First-principles data

Compound & Symmetry & Case & Theory & Remark & Computed band gap [eV] \\
\hline
PbTiO3 & P4mm & - & PBE & doubtful: it relaxed to a cell whose proportions differ from the given one's by over 8% & 1.8 \\
LiCaCu4 & Cmmm & +0.5% biaxial strain in the (100) plane & PBEsol & - & 0.0 \\
NaFeO2 & C2/m & - & PBE & doubtful: the gap is so narrow that the bands may be crossed or inverted & 0.1 \\
Sn6PAs3 & R-3m & - & HSEsol & - & 0.0 \\